First-principles data

Within HSE06 ΔSCF on r2SCAN+rVV10 geometries, a surface O atom (bonded to Si, and to P of the adsorbate; 0.4 Å below the adsorbate-free surface's top heavy atom) beside the adsorbed product of the step O-H* + P(NMe2)3 → O-P(NMe2)2* + HNMe2 on α-cristobalite SiO2(101) surface with 4.9 single silanol groups per nm² (surface coverage 0.61 nm⁻²) (remark: its lab check passed, but had no case like this; the product may have lower forms) is found to have an O 1s core ionization energy (relative to the vacuum level of the surface with no adsorbate, calibrated using one experimental peak) of 537.98 eV and an O 1s chemical shift referenced to the substrate's own O 1s line of 0.03 eV.